{"formula": "reidite (zirconium(IV) silicate)", "case": "biaxially strained by -1% in the (100) plane", "experiment": "unstrained ZrSiO4 (amorphous): band gap = 6.0 eV", "xc": "PBE0@PBE", "calculated band-gap energy [eV]": 7.16}
{"formula": "ZrTi3O8", "sg": "C222", "case": "+2.4% biaxial strain in the (010) plane, other dimensions held", "xc": "GFN1-xTB (tight binding)", "total energy per atom referenced to zero strain [meV/atom]": 12.66, "average in-plane stress (tensile positive) [GPa]": 7.282}